(110)-oriented orthorhombic MgSiN₂ surface (Pna2₁), outermost layer MgN, subsurface Mg, from the bulk band edges by r²SCAN => ionization energy 5.14 eV
(0001)-oriented YF₃ surface (P3̄c1), outermost layer 3 F, subsurface F, from the bulk band edges by r²SCAN => ionization energy 9.46 eV
(110)-oriented Rb₂Ag(SCN)₃ surface (P2₁/c), outermost layer Rb, subsurface N and N, from the bulk band edges by HSE => ionization energy 5.59 eV
Y3BiO7 (P-1), (010) surface, ending in O over O and 2 O, from the bulk band edges by r²SCAN => ionization energy 6.31 eV
(001)-oriented NaHSeO₄ surface (P2₁/c), outermost layer Na, subsurface O, from the bulk band edges by r²SCAN => ionization energy 7.05 eV
(110)-oriented cubic CdIn₂S₄ surface, outermost layer half a layer of S, subsurface half a layer of In, half a layer of S and CdInS₂, from the bulk band edges by r²SCAN => ionization energy 6.87 eV
Sr3NF3 (Pm-3m), (210) surface, ending in SrN (out of Sr2NF) over SrF (out of SrF2) and Sr2NF, from the bulk band edges by HSE => ionization energy 2.50 eV
(001)-oriented YAsTe surface (Pnma), outermost layer Y, subsurface Te, from the bulk band edges by r2SCAN+rVV10 => ionization energy 4.41 eV
(010)-oriented Ba₃Sc(CO₃)F₇ surface (Cmcm), outermost layer Sc, subsurface 4 F and 2 Ba, from the bulk band edges by r²SCAN => ionization energy 6.01 eV
YOF (P21/c), (111) surface, ending in F over O, from the bulk band edges by HSE => ionization energy 7.34 eV
Ba2W3O10 (C2/m), (001) surface, ending in Ba over Ba and O, from the bulk band edges by r2SCAN+U => ionization energy 2.44 eV
(001)-oriented Tl₆SCl₄ surface (P4/mnc), outermost layer half a layer of Cl, subsurface Tl, from the bulk band edges by HSE => ionization energy 5.46 eV